| crystal | system | theory | remark | quadrupole coupling C_Q of ⁷¹Ga [MHz] | field-gradient asymmetry η |
|---|---|---|---|---|---|
| InGaZnO4 with an amorphous structure | Ga atom (bonded to 4 O at 1.79 to 1.88 Å), sample 1, generated by quenching, no defect introduced | DFT (r2SCAN) | such values missed their lab check; a learned potential made the glass; the sign means little, as η is near 1 | -21.4 | 0.92 |